Task: estimate the r²SCAN result for neutral $\mathrm{V_{O}}$ in SrPd$_3$O$_4$ [Pm$\bar{3}$n] (O-rich).
Answer: formation energy without structural relaxation 3.71 eV and change in total magnetization 0.0 μ_B

Task: estimate the r²SCAN result for the (101) surface of SrNi2Sb2 [I4/mmm] (ending in half a plane of Sr over Ni).
Answer: tensile surface stress τ averaged over in-plane directions 0.9 N/m

Q: What does r2SCAN with HSE06 band edges give for $\mathrm{O_{N}}$ in Mg$_4$TiN$_4$ [P$\bar{1}$] (site 2i at 0.34 0.32 0.53) (remark: further charges may be stable)?
A: The charge-state transition level (+1/0) under the CBM is 0.04 eV.

Q: What does r²SCAN give for hole self-trapping in CdGaON [Pca2$_1$] (remark: no self-trapped carrier was found)?
A: The energy gain upon self-trapping is 0.00 eV.

Task: estimate the HSE06 result for F$_{5}$K$_{2}$PdRb(110) surface [P4/mbm] (outermost layer half a plane of Rb$_{2}$F$_{2}$, subsurface K, from the bulk band edges).
Answer: CBM depth below vacuum 2.05 eV

Q: What does r²SCAN give for a (001)-oriented Pt$_5$SnP surface [P4/mmm] (a half-occupied layer of P termination above 2 Pt)?
A: The E$_{surf}$ is 0.97 J m⁻².

Task: estimate the r2SCAN+rVV10 result for a (310)-oriented ScTeSe$_4$ surface [C2/m] (a half-occupied layer of Te termination above Se).
Answer: E$_{surf}$ 0.19 J m⁻²

Task: estimate the r²SCAN result for neutral $\mathrm{V_{Sc}}$ in La$_2$ScTaO$_7$ [Imma] (Sc-rich).
Answer: formation energy 13.30 eV

Task: estimate the r2SCAN with HSE06 band edges result for Al on Hf's site in Ba4Hf3O10 [I4/mmm] (site 4e at 0 0 0.14).
Answer: charge-state transition level (0/−1) referenced to the VBM 1.16 eV and charge-state transition level (0/−1) under the CBM 4.03 eV

Q: What does r²SCAN give for a (0001)-oriented CuGeAsS surface [R3m] (As termination above Ge)?
A: The work function Φ is 4.73 eV.

Q: What does HSE06 give for a (010)-oriented Cu$_2$CdSnSeS$_3$ surface [Cm] (a half-occupied layer of CuS termination above CdSnSeS, from the bulk band edges)?
A: The CBM depth below vacuum is 5.20 eV.

Q: What does r2SCAN+rVV10 with HSE06 band edges give for $\mathrm{Br_{Se}}$ in yttrium sesquiselenide (Y$_2$Se$_3$) [Fddd] (site 16e at 0.37 0.12 0.12)?
A: The charge-state transition level (+1/0) referenced to the VBM is 2.05 eV and the charge-state transition level (+1/0) under the CBM is 0.03 eV.

Q: What does r2SCAN+rVV10 with HSE06 band edges give for $\mathrm{V_{As}}$ in Ca$_4$As$_3$ [Pbam] (site 4f at 0 0.5 0.12, in the growth that favours it most)?
A: The ΔE$_f$(q = +1) with the Fermi energy at the VBM is 0.68 eV.

Q: What does r²SCAN give for a random alloy of W0.5Nb0.5 [Im-3m]?
A: The V/N is 16.8 Å³/atom.

Q: What does HSE06 give for the (010) surface of Yb2(C2O4)(HPO3)2·4H2O [P-1] (ending in H over O, O, H, H and P, from the bulk band edges)?
A: The VBM depth below vacuum is 8.30 eV.

Task: estimate the r2SCAN with HSE06 band edges result for N on S's site in BaAuSF [Cmme].
Answer: number of unpaired electrons in the 0 charge state 1 and number of unpaired electrons in the -1 charge state 0.00